Calculated properties

r2SCAN-D4//ωB97X-D3(BJ) gives gaseous GeMe2I2 (name: diiododimethylgermane) (remark: not checked against measurements) a vertical ionization energy of 8.74 eV, an adiabatic ionisation energy to the rearranged cation of 8.56 eV and an adiabatic electron affinity (AEA) of 1.41 eV.
B2GP-PLYP-D3(BJ)//ωB97X-D3(BJ) predicts that gaseous NiCl2(SMe2) (name: dichloro(dimethyl sulfide)nickel) (remark: not checked against measurements) has a vertical ionization energy of 9.63 eV, a vertical electron affinity of 2.57 eV, an adiabatic electron affinity (AEA) of 2.67 eV and a vertical electron detachment energy of the anion of 2.81 eV.
ωB97M-V//ωB97X-D3(BJ) predicts that gaseous AlCl(PH3) (name: chloro(phosphine)aluminium) (remark: not checked against measurements) has a vertical ionization energy of 8.47 eV, an adiabatic IE of 7.73 eV, an adiabatic electron affinity (AEA) of 0.03 eV and a vertical electron detachment energy of the anion of 0.42 eV.
ωB97M-V//ωB97X-D3(BJ) predicts that gaseous SiH2(py) (name: dihydrido(pyridine)silicon) (remark: not checked against measurements) has a vertical ionization energy of 6.98 eV, an adiabatic IE of 6.45 eV, a vertical electron affinity of 0.39 eV, an adiabatic electron affinity (AEA) of 0.79 eV and a vertical electron detachment energy of the anion of 1.03 eV.
CCSD(T)//ωB97X-D3(BJ) gives gaseous Rh(C2H4)2 (name: bis(ethylene)rhodium) (remark: not checked against measurements) a vertical ionization energy of 7.11 eV, a vertical electron affinity of 1.24 eV, an adiabatic electron affinity (AEA) of 1.28 eV and a vertical electron detachment energy of the anion of 1.42 eV.
CCSD(T)//ωB97X-D3(BJ) gives gaseous AlH(NEtMe2) (name: (ethyldimethylamine)hydridoaluminium) (remark: not checked against measurements) a vertical ionization energy of 6.54 eV and an adiabatic IE of 6.15 eV.
CCSD(T)//ωB97X-D3(BJ) predicts that gaseous SnCl(OEt) (name: chloro(ethoxo)tin) (remark: not checked against measurements) has a vertical ionization energy of 10.00 eV, an adiabatic IE of 9.38 eV, a vertical electron affinity of 0.82 eV, an adiabatic electron affinity (AEA) of 1.05 eV and a vertical electron detachment energy of the anion of 1.24 eV.
PBE0-D3(BJ)//ωB97X-D3(BJ) predicts that gaseous SbCl2(SMe) (name: dichloro(methanethiolato)antimony) (remark: not checked against measurements) has a vertical ionization energy of 9.33 eV, an adiabatic IE of 8.88 eV, a vertical electron affinity of 0.45 eV, an adiabatic electron affinity (AEA) of 1.71 eV and a vertical electron detachment energy of the anion of 2.97 eV.
PBE0-D3(BJ)//ωB97X-D3(BJ) predicts that gaseous HfMe(NMe2) (name: (dimethylamido)(methyl)hafnium) (remark: not checked against measurements; the spin-orbit correction may lower a closed shell slightly too much) has a vertical ionization energy of 6.14 eV and an adiabatic IE of 5.92 eV.
PBE0-D3(BJ)//ωB97X-D3(BJ) predicts that gaseous Mg(allyl)2 (name: bis(allyl)magnesium) (remark: not checked against measurements) has a vertical ionization energy of 7.41 eV, an adiabatic IE of 7.13 eV, an AEA with rearrangement upon electron attachment of 0.38 eV and a VDE of the anion after isomerisation of 1.18 eV.
r2SCAN-D4//ωB97X-D3(BJ) gives gaseous Ga(O2CH) (name: (formato)gallium) (remark: not checked against measurements) a vertical ionization energy of 9.36 eV, an adiabatic IE of 9.17 eV, an AEA with rearrangement upon electron attachment of 0.24 eV and a VDE of the anion after isomerisation of 0.83 eV.
CCSD(T)//ωB97X-D3(BJ) predicts that gaseous SnMe2 (name: dimethyltin) (remark: not checked against measurements) has a vertical ionization energy of 8.09 eV, an adiabatic IE of 7.77 eV, a vertical electron affinity of 0.67 eV, an adiabatic electron affinity (AEA) of 0.76 eV and a vertical electron detachment energy of the anion of 0.78 eV.